Formula & Space group & Theory & Compression modulus [GPa] \\
\hline
Sn$_2$PtS$_6$ & P$\bar{3}$m1 & PBE+D3(BJ) & 42 \\